Computed values

HSE06+D3(BJ) predicts that S3 Se3 Sn1 W2 (Cm) (biaxial ε∥ = -0.8%, (001) plane) has a calculated minimum direct energy gap of 1.093 eV, an energy relative to the unstrained structure of 1.908 meV atom⁻¹ and a half-trace of the in-plane stress tensor (compression negative) of -1.979 GPa. HSE06 predicts that Ba2CaSnSe3S (Pm) has a calculated minimum direct energy gap of 2.422 eV. B3PW91 gives Ag2 K2 S4 Th1 (C2/m) (under uniaxial strain of -0.8% in the [100] direction) a calculated minimum direct energy gap of 2.869 eV. PBE0 gives B1 Hg2 Li1 Se4 (I-4) (+3% biaxial (001) strain at constant perpendicular cell length) a calculated minimum direct energy gap of 2.018 eV, an energy relative to the unstrained structure of 14.21 meV atom⁻¹ and a half-trace of the in-plane stress tensor (compression negative) of 3.093 GPa. DD-RSH-CAM predicts that Al1 Ga1 N2 (P4/nmm) (under 8 GPa pressure) has a calculated minimum direct energy gap of 4.492 eV. HSE06 gives Al1 Li1 S2 (P-3m1) a calculated minimum direct energy gap of 4.416 eV and an orientationally averaged effective hole mass (harmonic average) of 0.620 m0. HSE06 gives Al4 As2 N1 P1 (R3m) a calculated minimum direct energy gap of 0.433 eV, an orientationally averaged effective hole mass (harmonic average) of 0.283 m0, a G_VRH of 31.78 GPa, a VRH-averaged elastic modulus E of 85.53 GPa, a stiffness matrix element C11 of 122.9 GPa and a stiffness matrix element C12 of 89.11 GPa. PBEsol gives Mg1 Se2 Te3 Zn4 (I-4m2) (under uniaxial strain of +1.2% in the [001] direction) a calculated minimum direct energy gap of 1.094 eV. HSE06 predicts that Mg3ZnO4 (P-6m2) (at 6 GPa) has a calculated minimum direct energy gap of 4.705 eV. PBEsol predicts that Au1 K4 P2 Rb1 (R-3m) has a calculated minimum direct energy gap of 1.346 eV. DD-r2SCANH predicts that N2 Na1 Ta1 (I-42d) has a calculated minimum direct energy gap of 4.282 eV. TASK gives ZnIn4As4S (R3m) a calculated minimum direct energy gap of 0.772 eV. HSE06 gives As4 Ba3 Cu2 Mg2 (P-3m1) a calculated minimum direct energy gap of 1.253 eV and an orientationally averaged effective hole mass (harmonic average) of 0.190 m0. PBE0 predicts that Ba4 Se3 Te1 (I4/mmm) (under uniaxial strain of +0.5% in the [110] direction) has a calculated minimum direct energy gap of 3.309 eV. HSE06+D3(BJ) gives In3GaSe2S2 (R3m) (at 3 GPa) a calculated minimum direct energy gap of 1.610 eV. HSE06 gives AlB3N4 (P-4m2) (+3% uniaxial strain along [110], other dimensions held) a calculated minimum direct energy gap of 4.716 eV.